DFT results

[r²SCAN+U] F5 O7 V4 (space group P1, #1): B/G = 0.69, P-wave velocity VP = 4.84 km s⁻¹, transverse sound velocity = 3.41 km s⁻¹, mean sound speed = 3.70 km s⁻¹, Debye characteristic temperature = 474 K, lower limit of lattice thermal conductivity = 1.2 W/m-K